According to ωB97M-V/SMD//B3LYP-D4 with 12 explicit outer waters, aqueous [In(C2H6O7P2)(H2O)4]⁺ (octahedral, singlet, ligand bound by 2 phosphoryl O, protonated at alcohol O and phosphoryl O ×2; ligand, in any protonation state: 1-hydroxyethane-1,1-diphosphonate) has a total intrinsic atomic orbital charge on the outer waters of 0.63 e.

According to rev-vdW-DF2//r²SCAN+rVV10, the reaction [C4H9S]* + MoO2Cl2 → Cl* + [C4H9S]MoO2Cl at a full inhibitor layer of butanethiol (bound by BuSH → C4H9S* + H*; 0.7 per nm²) on dried a-SiO$_2$ substrate with strained Si exposed at the surface and free OH at 1.4 groups/nm² (slab cell with a surface area of 1.45 nm²) (remark: not checked against measurements; one patch of a glass that a learned potential made; the slab has a lower form) has a transition-state energy (relative to the separated reactants) of 0.41 eV, an activation barrier (from the adsorbed state) of 0.94 eV, a reaction energy (from the separated reactants to the adsorbed products) of -0.52 eV and a reaction energy (from the separated reactants to the separated products) of 0.17 eV.

According to PBEsol + Landauer transport, S substituting for Co at the Σ3 (112)[1-10] symmetric tilt grain boundary in fluorite CoSi2 (solute coverage 2.89 atoms/nm²) (remark: the same calculation in r2SCAN missed its lab check on pure metals' clean boundaries; may not be converged) has a specific resistance added to the clean boundary's of 0.77 fΩ m², a specific resistance of 2.37 fΩ m², a mean electron reflection probability of 66.0 % and a Landauer conductance per area of 0.2780 ×10¹⁵ S/m².

According to PBEsol on r²SCAN+rVV10 geometries, an m-HfO$_2$ ($\bar{1}$11) slab in vacuum (P21/c, 3 cation layers) (H$_2$O coverage of 4 per 44 Å² on each side) (remark: not checked against measurements) has an energy relative to the bulk monoclinic (P21/c) phase and free H2O at 0 K of -234.7 meV per cation.

At the DFT-HSE06 level, wurtzite-type AlN with zinc substituted on 4.17% and tin on 4.17% of the cation sites (fully relaxed, single Al$_{44}$Zn$_2$Sn$_2$N$_{48}$ SQS) (remark: this method missed its lab check) shows a computed band gap (counting any defect levels) of 4.55 eV.

At the DFT (LDA) level, rhombohedral perovskite KNbO$_3$ (remark: this method missed its lab check; one mode may be slightly unstable) shows a computed band gap of 1.92 eV.

According to r²SCAN+rVV10//rev-vdW-DF2, the elementary step CH$_3$C(C)CCH$_2$* + O* → CH$_3$C(C)CCH* + OH* on Ru(0001) (remark: not checked against measurements) has a reaction energy (each species adsorbed separately) of 0.42 eV.

At the transition-state theory with Eckart tunneling on PW6B95-D3(BJ)//ωB97X-D3(BJ) level, the gas-phase reaction HfCpCl3 + Si(OH)(OSiH3)3 → Hf(OSi(OSiH3)3)Cl3 + CpH (second reactant: a molecular model of a lone silanol; surface modeled: silica) (remark: not checked against measurements; another of the model's groups binds in the highest saddle, which may lie too low) shows a log10 of the rate constant in cm³ molecule⁻¹ s⁻¹ (100 °C, high-pressure limit) of -24.7, a log10 of the rate constant in cm³ molecule⁻¹ s⁻¹ (200 °C, high-pressure limit) of -23.5, a log10 of the rate constant in cm³ molecule⁻¹ s⁻¹ (300 °C, high-pressure limit) of -22.6 and a log10 of the rate constant in cm³ molecule⁻¹ s⁻¹ (400 °C, high-pressure limit) of -21.9.